{"formula": "trigonal BaRuSbO6", "sg": "P312, no. 149", "xc": "r2SCAN and HSE06", "remark": "signs depend on the cell's orientation", "piezoelectric modulus e14 [C m⁻²]": 0.00, "piezoelectric modulus e22 [C m⁻²]": -0.37}
{"formula": "monoclinic ordered Sr0.5Ca0.5O2", "sg": "C2, no. 5", "xc": "r2SCAN", "ωLO,max [cm-1]": 886}